First-principles data

At the DFT-HSE06 level, ZnGa2SiAs4 (I-42m, tetragonal) shows a computed band gap of 1.62 eV. At the DFT-r2SCAN level, In2Ti2O7 (C2/m, monoclinic) shows an electron polaron level depth (E_CBM − ε_pol) of 0.94 eV and an EST (electron) of 0.29 eV. According to vdW-DF3-opt2, 2H-molybdenum diselenide has a net spin moment of 0.00 μB/atom. At the DFT-r2SCAN level, SrCu2Ge2 (I4/mmm, tetragonal) shows a mean atomic volume of 18.4 Å³/atom. At the HSE06 with spin-orbit coupling level, ScInS3 (Cmc21, orthorhombic) shows an offset of the lowest direct bandgap above the fundamental bandgap (HSE06 hybrid functional with spin–orbit interaction) of 0.11 eV and an Eg(HSE06) − Eg(HSE06+SOC) of 0.00 eV. At the DFT-HSE06 level, Ag2HgSnSe2S2 (Pc, monoclinic) shows an E_f of -0.34 eV atom⁻¹. At the r2SCAN+rVV10 level, KHTeOF4 (P21, monoclinic) shows a net spin moment of 0.00 μB/atom. According to DFT-r2SCAN, a (10-10)-oriented surface of Hf2ZnAl3 (P63/mmc, hexagonal) has a WF of 4.25 eV.